First-principles data

- Ta3SnH2 (space group P42/mmc), element: H: PBEsol, harmonic DFT-PBEsol per-axis ⟨u²⟩^(1/2) of H at T = 298 K 0.125 Å